PtZrS2Se2 (Pm, #6) by PBE+D3(BJ) => effective mass of electrons 0.51 mₑ
MgSO4 (Cmcm) by r2SCAN meta-GGA => effective mass of electrons 0.49 mₑ
ordered Li2HgSi0.5Ge0.5O4 (Pm, #6) by DFT (PBEsol) => effective mass of electrons 0.34 mₑ
palmierite-type Sr3P2O8, biaxial ε∥ = +0.8%, (0001) plane by DFT-LDA => effective mass of electrons 0.45 mₑ